C15 TiCo2, Nb(Co), 1 out of 16 by PBEsol → substitution energy 0.9 eV
NaBiHf2O6 in R3, P substituting for O (2-fold site), 1 in 18 by r²SCAN+rVV10 (remark: doubtful: it includes the strain energy of another functional's geometry) → substitution energy 6.4 eV
BaAg2Sb2 in Cmme, Ca substituting for Ba, 1 in 6 by PET-OMat-S (machine-learned potential) → substitution energy 0.9 eV
Mg3Zn5Se4Te4 in Pm, monoclinic, Cd(Zn) (site 1 of 5), 1 out of 10 by MACE-MPA-0 (machine-learned potential) → substitution energy 0.1 eV
MnFe3Se4 (manganese iron selenide) in P-42m, tetragonal, Te(Se), 1 out of 16 by r²SCAN (remark: doubtful: it includes the strain energy of another functional's geometry) → substitution energy -0.1 eV
MgCdZn2S4 (magnesium cadmium zinc sulfide) in I-42m, tetragonal, Cu(Zn), 1 out of 8 by r²SCAN → substitution energy 2.1 eV
LaYRu2Si2 (lanthanum yttrium ruthenium silicide) in P4mm, tetragonal, Gd(Y), 1 out of 4 by rMS-RPBEl (remark: doubtful: it includes the strain energy of another functional's geometry) → substitution energy 0.1 eV
intermetallic La2AgGa10 in C2/m, monoclinic, In(Ga) (site 1 of 4), 1 out of 40 by PBEsol → substitution energy 0.4 eV
MoO3-II, In(Mo), 1 out of 8 by r²SCAN+rVV10 → substitution energy 7.4 eV
HfMoGe (hafnium molybdenum germanide) in P31m, trigonal, Sc(Hf), 1 out of 9 by PET-OMAD-S (machine-learned potential) → substitution energy 0.4 eV
Cu3AsS4 in P-43m, cubic, Sc(As), 1 out of 4 by r²SCAN → substitution energy -4.3 eV
Ru2AlSi (ruthenium aluminum silicide) in P4/mmm, tetragonal, Cu(Ru), 1 out of 16 by r²SCAN+SOC (remark: doubtful: it includes the strain energy of another functional's geometry) → substitution energy 1.0 eV
MnIn2GeO6 in R3, rhombohedral, Cu(Mn), 1 out of 4 by r²SCAN+rVV10 (remark: doubtful: the run may have ended in a false, metastable or unconverged electronic or spin state) → substitution energy 3.1 eV
intermetallic BaZnGa in P-6m2, hexagonal, Si(Ga), 1 out of 8 by optB88-vdW (remark: doubtful: it includes the strain energy of another functional's geometry) → substitution energy -0.2 eV
SrCa3Hf4O12 (strontium calcium hafnium oxide) in Pm, monoclinic, Ba(Ca) (site 2 of 3), 1 out of 6 by SevenNet-l3i5 (machine-learned potential) → substitution energy 0.7 eV
intermetallic Sc3CoIn in P6_3/mmc, hexagonal, Fe(Co), 1 out of 6 by PBEsol → substitution energy 0.5 eV
intermetallic WCrMn4 in F-43m, cubic, Fe(W), 1 out of 4 by TM (remark: doubtful: it includes the strain energy of another functional's geometry) → substitution energy 0.7 eV
intermetallic MgLa2Sn9 in P4/mmm, tetragonal, As(Sn) (site 3 of 4), 1 out of 18 by SevenNet-l3i5 (machine-learned potential) → substitution energy -0.1 eV
intermetallic Ti4VGa3 in I4/mmm, tetragonal, Sn(Ga) (8-fold site), 1 out of 12 by PET-OMat-S (machine-learned potential) → substitution energy 0.5 eV
Pt5Zn2Al in Pbam, Ag substituting for Pt (next to 1 Al, 7 Pt and 4 Zn), 1 in 20 by MACE-MPA-0 (machine-learned potential) → substitution energy 0.6 eV
CaRh4As3 in P4/mmm, P substituting for As (8-fold site), 1 in 12 by PBEsol → substitution energy -0.7 eV
Co3Cu2Al8 in Cmmm, Ir substituting for Co (8-fold site), 1 in 6 by r²SCAN → substitution energy -1.4 eV
Hf5Ge3 (hafnium germanide) in P6_3/mcm, hexagonal, In(Hf) (8-fold site), 1 out of 20 by LDA (remark: doubtful: it includes the strain energy of another functional's geometry) → substitution energy 2.2 eV
Ba2CuGa3Ge4 (barium copper gallium germanide) in C222, orthorhombic, In(Ga) (4-fold site), 1 out of 9 by PBEsol → substitution energy 0.4 eV